Computed values

Co3 Fe4 Pd1 (Im-3m), uniaxial strain ∥ [111]: -1.5% / EAM (force field) / E(ε) − E(0): 2.612 meV per atom / applied uniaxial stress (σ > 0 for tension): -4.855 GPa
Cd1 Hg1 S4 Zn2 (Cm), (100) biaxial strain, ε = -1% / PET-MAD-S 1.6 (machine-learned potential) / E(ε) − E(0): 1.432 meV per atom / avg. in-plane stress (+ = tension): -1.029 GPa